Calculated properties

tetragonal V3B2(110) on β-W(110) by r2SCAN+rVV10 => separation work 5.75 J/m2, shortest film–substrate distance 2.19 Å, contact potential difference Φ(film) − Φ(substrate) 0.572 eV
hexagonal NbN(10-11) on rhombohedral LaCuO2(01-12) by r2SCAN+rVV10 (remark: this method failed a lab check: work of separation) => separation work 2.01 J/m2